Within ωB97M-V//ωB97X-D3(BJ), gaseous AlH3(OH2) (name: aquatrihydridoaluminium) is found to have an E(cation//cation) − E(cation//neutral) of -1.13 eV.

the gas-phase reaction Hf(NMe2)3(OiPr) → HfH(NMe2)3 + Me2CO was studied in r²SCAN-D4//PBE0-D3(BJ) (remark: not checked against measurements), where its molar enthalpy of reaction, Δ_rH_m, at 298 K equals 216.8 kJ/mol.